Computed values

4H-silicon carbide, Si antisite on the C site neighboring a vanadium dopant on a Si site, 4H polytype, charge +2, spin 1/2, on the hexagonal site of C and the hexagonal site of Si, about Cs symmetry, nucleus: Si with 4 C at 1.86 to 1.93 Å and 1 V at 2.64 Å, 2.64 Å from the atom with the most spin
functional: DD-PBE0 on HSE06 geometries
remark: the isotropic part lacks core polarization
isotropic ²⁹Si hyperfine parameter A_iso: -7.46 MHz
²⁹Si anisotropic hyperfine parameter b (with A∥ = a + 2b): 0.29 MHz